Relaxed structures from a DFT study of B on Si's site next to Cl on C's site in SiC (P63mc); 4H polytype

They can include metastable forms, forms that only their symmetry keeps from distorting, and reference structures, such as a clean host or a free molecule. Many lattices were held, and may come from another functional. Learned potentials proposed many of the starting structures, and made any amorphous part.

A supercell with the defect (1 B, 47 C, 1 Cl and 47 Si atoms, charge -1, net moment 1 μB), relaxed in r2SCAN:
96
Lattice="9.2337 5.3311 0 -9.2337 5.3311 0 0 5.3311 10.0772" pbc="T T T"
Si 1.485 2.649 0.007
Si -4.572 2.68 0.036
Si -1.587 2.666 0.036
Si -6.178 5.308 0.003
Si 0.013 5.336 0.009
Si 3.074 5.334 0.006
Si -3.041 5.378 0.012
Si 1.549 7.98 0.012
Si -0.025 10.609 0.013
Si -4.849 7.869 0.085
Si 6.152 5.976 0.23
B -1.156 7.776 0.161
C -1.483 7.963 1.772
C -1.5 2.693 1.919
C 1.541 2.658 1.894
C -6.165 5.332 1.889
C -3.071 5.328 1.894
C 0.023 5.327 1.894
C 3.087 5.325 1.894
C 6.161 5.294 1.943
C -4.627 7.984 1.902
C 1.552 7.99 1.899
C 4.586 8.026 1.921
C 0.001 10.658 1.896
Si 0.006 1.777 2.53
Si -1.513 4.45 2.527
Si 1.544 4.432 2.526
Si 4.625 4.437 2.53
Si -4.627 4.451 2.523
Si -6.173 7.093 2.536
Si -3.035 7.114 2.478
Si 0.02 7.097 2.516
Si 3.083 7.114 2.53
Si 6.162 7.128 2.452
Si -1.525 9.731 2.487
Si 1.54 9.762 2.527
C 1.544 4.433 4.421
C -1.521 4.455 4.406
C -6.157 7.106 4.425
C -3.064 7.123 4.378
C 0.005 7.1 4.417
C 3.077 7.098 4.414
C 6.161 7.1 4.384
C -4.616 9.772 4.421
C -1.529 9.758 4.399
C 1.539 9.766 4.421
C 4.606 9.79 4.403
C 0.008 12.429 4.415
Si -3.074 5.329 5.012
Si 0.006 5.322 5.044
Si 3.081 5.328 5.043
Si -4.607 7.998 5.033
Si -1.534 7.996 5.035
Si 1.542 7.991 5.041
Si 4.637 8.002 5.009
Si 7.683 8.001 5.013
Si -3.065 10.673 5.019
Si -0.004 10.657 5.042
Si 3.075 10.658 5.037
Si -7.7 7.993 5.052
C -0.002 5.311 6.94
C -4.614 8.003 6.922
C -1.54 8 6.923
C 1.526 7.99 6.932
C 4.564 7.97 6.91
C -6.16 10.656 6.931
C -3.065 10.682 6.929
C -0.003 10.664 6.938
C 3.077 10.656 6.925
C 6.156 10.723 6.91
C -1.5 13.308 6.906
C 1.536 13.323 6.943
Si 6.149 8.89 7.023
Si -1.532 6.227 7.561
Si 1.53 6.211 7.565
Si -6.157 8.883 7.565
Si -3.075 8.903 7.556
Si -0.011 8.889 7.566
Si 3.06 8.879 7.551
Si -4.623 11.545 7.552
Si 1.54 11.546 7.566
Si -1.523 11.579 7.599
Si 4.61 11.562 7.556
Si -0.014 14.188 7.602
C -1.483 6.227 9.428
C -3.07 8.954 9.437
C 4.555 11.573 9.426
C 1.513 6.197 9.458
C -6.161 8.887 9.457
C -0.024 8.901 9.46
C 3.036 8.881 9.453
Cl 6.151 8.877 9.453
C -4.63 11.531 9.455
C 1.549 11.543 9.459
C -1.492 11.662 9.521
C -0.074 14.12 9.523

A supercell with the defect (1 B, 47 C, 1 Cl and 47 Si atoms, charge -1, net moment 1 μB), relaxed in HSE06:
96
Lattice="9.2337 5.3311 0 -9.2337 5.3311 0 0 5.3311 10.0772" pbc="T T T"
Si 1.484 2.649 0.005
Si -4.575 2.681 0.035
Si -1.585 2.667 0.035
Si -6.179 5.308 0.002
Si 0.013 5.337 0.009
Si 3.074 5.334 0.006
Si -3.04 5.378 0.011
Si 1.548 7.98 0.011
Si -0.024 10.609 0.012
Si -4.848 7.87 0.084
Si 6.153 5.977 0.232
B -1.16 7.778 0.16
C -1.483 7.964 1.77
C -1.5 2.692 1.919
C 1.542 2.658 1.893
C -6.165 5.332 1.889
C -3.071 5.328 1.895
C 0.023 5.328 1.894
C 3.087 5.325 1.894
C 6.162 5.295 1.945
C -4.628 7.984 1.903
C 1.551 7.99 1.898
C 4.587 8.025 1.922
C 0.002 10.658 1.897
Si 0.006 1.777 2.529
Si -1.513 4.449 2.527
Si 1.544 4.432 2.526
Si 4.625 4.438 2.531
Si -4.627 4.451 2.523
Si -6.172 7.093 2.537
Si -3.035 7.114 2.477
Si 0.019 7.097 2.516
Si 3.082 7.113 2.529
Si 6.162 7.128 2.455
Si -1.524 9.731 2.487
Si 1.54 9.762 2.526
C 1.544 4.432 4.421
C -1.522 4.454 4.408
C -6.156 7.105 4.425
C -3.064 7.124 4.377
C 0.004 7.1 4.417
C 3.076 7.097 4.414
C 6.161 7.102 4.387
C -4.616 9.772 4.421
C -1.529 9.758 4.399
C 1.54 9.766 4.42
C 4.606 9.789 4.404
C 0.009 12.428 4.414
Si -3.074 5.332 5.01
Si 0.006 5.321 5.044
Si 3.08 5.327 5.043
Si -4.607 7.998 5.032
Si -1.534 7.996 5.036
Si 1.541 7.99 5.041
Si 4.633 8.001 5.007
Si 7.686 7.999 5.011
Si -3.065 10.673 5.019
Si -0.003 10.657 5.041
Si 3.075 10.658 5.037
Si -7.7 7.993 5.053
C -0.001 5.311 6.941
C -4.614 8.004 6.922
C -1.54 8 6.923
C 1.526 7.99 6.932
C 4.565 7.971 6.909
C -6.16 10.657 6.932
C -3.064 10.681 6.93
C -0.003 10.664 6.938
C 3.077 10.656 6.926
C 6.156 10.722 6.909
C -1.501 13.308 6.904
C 1.536 13.323 6.943
Si 6.149 8.891 7.024
Si -1.532 6.227 7.561
Si 1.531 6.211 7.565
Si -6.157 8.883 7.565
Si -3.074 8.903 7.556
Si -0.011 8.89 7.566
Si 3.06 8.879 7.55
Si -4.623 11.545 7.552
Si 1.539 11.546 7.566
Si -1.523 11.579 7.599
Si 4.61 11.562 7.556
Si -0.014 14.188 7.603
C -1.482 6.228 9.428
C -3.07 8.953 9.437
C 4.555 11.573 9.426
C 1.514 6.198 9.458
C -6.162 8.888 9.457
C -0.024 8.902 9.459
C 3.037 8.881 9.453
Cl 6.157 8.869 9.46
C -4.63 11.531 9.455
C 1.549 11.544 9.459
C -1.492 11.664 9.522
C -0.076 14.119 9.524

A supercell with the defect (1 B, 47 C, 1 Cl and 47 Si atoms, charge -1, net moment 1 μB), relaxed in PBEsol:
96
Lattice="9.2337 5.3311 0 -9.2337 5.3311 0 0 5.3311 10.0772" pbc="T T T"
Si 1.491 2.649 0.009
Si -4.603 2.7 0.022
Si -1.559 2.681 0.022
Si -6.179 5.319 0.005
Si 0.012 5.348 0.009
Si 3.069 5.337 0.009
Si -3.038 5.378 0.012
Si 1.538 7.98 0.013
Si -0.02 10.608 0.013
Si -4.898 7.84 0.105
Si 6.153 5.89 0.195
B -1.141 7.769 0.168
C -1.485 7.967 1.762
C -1.514 2.682 1.907
C 1.537 2.659 1.895
C -6.162 5.327 1.89
C -3.071 5.33 1.897
C 0.019 5.325 1.893
C 3.086 5.324 1.896
C 6.162 5.31 1.937
C -4.621 7.989 1.912
C 1.554 7.991 1.898
C 4.601 8.015 1.909
C 0.002 10.656 1.898
Si 0.005 1.775 2.525
Si -4.623 4.447 2.52
Si -1.516 4.447 2.526
Si 1.541 4.43 2.526
Si 4.626 4.437 2.534
Si -6.172 7.093 2.528
Si -3.029 7.123 2.477
Si 0.018 7.098 2.508
Si 3.085 7.112 2.525
Si 6.161 7.128 2.487
Si -1.525 9.725 2.485
Si 1.543 9.76 2.528
C -1.525 4.45 4.409
C 1.544 4.432 4.42
C -6.155 7.104 4.422
C -3.061 7.123 4.378
C 0.006 7.098 4.412
C 3.079 7.096 4.412
C 6.162 7.104 4.398
C -4.613 9.774 4.422
C -1.53 9.759 4.395
C 1.54 9.766 4.421
C 4.611 9.785 4.405
C 0.009 12.428 4.413
Si -3.073 5.335 5.008
Si 0.007 5.321 5.043
Si 3.08 5.325 5.042
Si -4.608 7.998 5.03
Si -1.53 7.996 5.034
Si 1.541 7.991 5.039
Si 4.627 8.001 5.011
Si 7.695 7.999 5.015
Si -3.062 10.667 5.025
Si -0.003 10.655 5.041
Si 3.077 10.658 5.035
Si -7.697 7.993 5.05
C -0.002 5.312 6.941
C -4.615 8.004 6.921
C -1.538 8 6.922
C 1.528 7.99 6.929
C 4.571 7.973 6.911
C -6.159 10.658 6.93
C -3.062 10.679 6.932
C -0.003 10.666 6.936
C 3.079 10.659 6.926
C 6.157 10.717 6.91
C -1.505 13.311 6.907
C 1.534 13.324 6.94
Si 6.149 8.891 7.087
Si 3.059 8.88 7.549
Si -1.53 6.232 7.558
Si 1.532 6.215 7.565
Si -6.161 8.885 7.558
Si -3.075 8.898 7.557
Si -0.008 8.891 7.56
Si -4.622 11.542 7.552
Si 1.539 11.55 7.564
Si -1.523 11.578 7.603
Si 4.609 11.567 7.553
Si -0.013 14.19 7.605
C -1.486 6.238 9.435
C -3.071 8.939 9.446
C 3.032 8.892 9.448
C -4.622 11.522 9.45
C 4.56 11.584 9.433
C 1.51 6.2 9.456
C -6.173 8.893 9.454
C -0.02 8.909 9.456
Cl 6.153 8.895 9.465
C 1.549 11.548 9.456
C -1.496 11.67 9.521
C -0.082 14.122 9.523

A supercell with the defect (1 B, 47 C, 1 Cl and 47 Si atoms, charge -1, net moment 1 μB), relaxed in RPBE:
96
Lattice="9.2337 5.3311 0 -9.2337 5.3311 0 0 5.3311 10.0772" pbc="T T T"
Si 1.489 2.649 0.008
Si -4.592 2.693 0.027
Si -1.569 2.674 0.027
Si -6.178 5.316 0.004
Si 0.012 5.344 0.009
Si 3.07 5.336 0.008
Si -3.038 5.377 0.011
Si 1.542 7.98 0.012
Si -0.021 10.607 0.013
Si -4.877 7.852 0.096
Si 6.152 5.931 0.212
B -1.147 7.772 0.165
C -1.485 7.966 1.765
C -1.507 2.686 1.912
C 1.54 2.659 1.894
C -6.163 5.329 1.89
C -3.071 5.329 1.896
C 0.021 5.326 1.893
C 3.087 5.324 1.896
C 6.162 5.301 1.941
C -4.622 7.987 1.909
C 1.553 7.991 1.898
C 4.595 8.019 1.914
C 0.002 10.657 1.898
Si 0.006 1.776 2.527
Si -4.625 4.449 2.522
Si -1.514 4.448 2.527
Si 1.542 4.43 2.526
Si 4.625 4.437 2.534
Si -6.172 7.094 2.531
Si -3.031 7.12 2.478
Si 0.018 7.098 2.511
Si 3.083 7.112 2.528
Si 6.162 7.127 2.474
Si -1.525 9.725 2.488
Si 1.542 9.761 2.528
C 1.544 4.433 4.42
C -1.524 4.452 4.409
C -6.156 7.105 4.423
C -3.062 7.123 4.378
C 0.005 7.099 4.414
C 3.078 7.097 4.413
C 6.162 7.102 4.392
C -4.615 9.773 4.422
C -1.53 9.758 4.397
C 1.54 9.766 4.421
C 4.609 9.787 4.404
C 0.009 12.428 4.414
Si -3.074 5.333 5.01
Si 0.007 5.321 5.043
Si 3.08 5.326 5.043
Si -4.608 7.998 5.031
Si -1.531 7.996 5.035
Si 1.541 7.991 5.039
Si 4.631 8.001 5.01
Si 7.69 7.999 5.014
Si -3.064 10.669 5.022
Si -0.003 10.656 5.041
Si 3.076 10.658 5.035
Si -7.698 7.993 5.051
C -0.001 5.311 6.941
C -4.615 8.004 6.921
C -1.539 8 6.922
C 1.526 7.99 6.93
C 4.567 7.971 6.911
C -6.16 10.657 6.931
C -3.063 10.68 6.93
C -0.003 10.665 6.937
C 3.078 10.658 6.925
C 6.156 10.721 6.911
C -1.502 13.309 6.907
C 1.535 13.324 6.941
Si 6.149 8.891 7.057
Si 3.059 8.88 7.55
Si -1.53 6.23 7.559
Si 1.532 6.213 7.565
Si -6.159 8.884 7.561
Si -3.075 8.899 7.556
Si -0.009 8.89 7.563
Si -4.623 11.542 7.552
Si 1.539 11.548 7.565
Si -1.523 11.577 7.603
Si 4.609 11.565 7.554
Si -0.013 14.19 7.605
C -1.483 6.232 9.431
C -3.07 8.945 9.442
C 3.033 8.889 9.449
C 4.556 11.579 9.429
C 1.512 6.199 9.456
C -6.168 8.891 9.455
C -0.022 8.905 9.457
Cl 6.153 8.891 9.459
C -4.624 11.525 9.451
C 1.549 11.546 9.457
C -1.496 11.668 9.521
C -0.08 14.121 9.523
